Computed values

Q: What does a calculation of the electrons' pair interaction (RPA screening on LDA's bands) give for 1T-titanium ditelluride?
A: The screened Coulomb interaction parameter μ is 0.31.